First-principles data

## NaLi2AcP2 (P-3m1, #164)
r2SCAN results
static permittivity: 22.1

## LaCu2Si2 (Fmmm, #69)
LDA results
density of states within about 0.4 eV of the Fermi level: 0.294 states/eV per atom